DFT results

formula, space group, system, theory, result, measured
CaBe2As2, "P-3m1, #164", -, r²SCAN, calculated minimum direct band gap 1.74 eV, -
Sc2TeS2, "Immm, #71", -, HSE06, calculated minimum direct band gap 2.13 eV, -
NaCdP, "P4/nmm, #129", -, r²SCAN, calculated minimum direct band gap 0.74 eV, -
(HF)2(ClF3), "Cm, #8", -, HSE06, calculated minimum direct band gap 4.99 eV, -
PbPO3F, "P3_1, #144", -, HSE06, calculated minimum direct band gap 5.89 eV, -
tin dichloride difluoride (SnCl2F2), "P2/c, #13", -, HSE06, calculated minimum direct band gap 3.88 eV, -
rhombohedral BaTiO3, R3m, -, r2SCAN+rVV10, calculated minimum direct band gap 3.07 eV, "BaTiO3 (P4mm): smallest direct gap 3.05 eV (298 K, optical absorption)"
KLiS, "P4/nmm, #129", -, HSE06, calculated minimum direct band gap 4.18 eV; ρ 2.01 g/cc; decomposition energy (negative if stable) -30 meV/atom, -
Wadsley–Roth Nb9O21(PO4), "I-4, #82", -, HSE06, calculated minimum direct band gap 3.88 eV, -
Li2SiAs2, Fdd2, -, r²SCAN, calculated minimum direct band gap 1.46 eV, -
SnGeO3, C2/m, -, HSE06, calculated minimum direct band gap 3.77 eV, -
rock salt lanthanum arsenide, "Fm-3m, #225", -, r²SCAN, calculated minimum direct band gap 0.41 eV, -
BeNH, Pmn21, -, HSE06, calculated minimum direct band gap 5.25 eV, -
CsBaSb, "Pnma, #62", -, r2SCAN+rVV10, calculated minimum direct band gap 1.63 eV, -
Be3Si2B2O10, "Pbcn, #60", -, HSE06, calculated minimum direct band gap 8.13 eV, -
LiScS2, "R-3m, #166", -, HSE06, calculated minimum direct band gap 3.64 eV; ρ 2.71 g/cc; decomposition energy (negative if stable) -79 meV/atom, -
double perovskite Sr2ScTaO6, "P2_1/c, #14", -, HSE06, calculated minimum direct band gap 5.16 eV, -
KNO, C2/m, -, HSE06, calculated minimum direct band gap 4.07 eV, -
Sr2ScAsS2, "I4/mmm, #139", -, HSE06, calculated minimum direct band gap 0.81 eV; ρ 3.99 g/cc, -
PbInBr3, "R-3, #148", -, HSE06, calculated minimum direct band gap 3.22 eV, -
LiTi2N3, "Immm, #71", no spin, r²SCAN, calculated minimum direct band gap 0.79 eV, -
LiSrWN3, "Cc, #9", -, HSE06, calculated minimum direct band gap 3.71 eV; calculated band gap with SOC 3.54 eV, -
TaSeS3, "P-1, #2", -, HSE06, calculated minimum direct band gap 1.29 eV, -
CuTaTe5, "I-4, #82", -, HSE06, calculated minimum direct band gap 0.71 eV, -